Computed values

Yb2O2S (P-3m1, trigonal) by SG4 (remark: doubtful) → electron effective mass m* 0.47 m_e
BaSrTiRuO6 (F-43m) by PBEsol → net magnetization 0.20 μB per atom
W6PtCu (P4/mmm, tetragonal) by MACE-MPA-0 (machine-learned potential) → shear modulus (VRH average) 65.25 GPa, Young's modulus (Voigt–Reuss–Hill average) 181.4 GPa, elastic constant C11 330.3 GPa, elastic constant C12 241.9 GPa, elastic constant C13 252.8 GPa, elastic constant C33 329.7 GPa
Ti2NbSe3Te3 (P3m1, trigonal) by LDA → density of states within about 0.2 eV of the Fermi energy 0.605 states/eV per atom